Zn4Sn2SeS3Cl8 in Pm
functional: an independent-particle absorption spectrum (r²SCAN+rVV10, shifted to HSE06's gap)
calculated absorption onset relative to the band gap: 0.86 eV
optical anisotropy Δn (589 nm): 0.159
real part of the complex refractive index at 589 nm: 2.22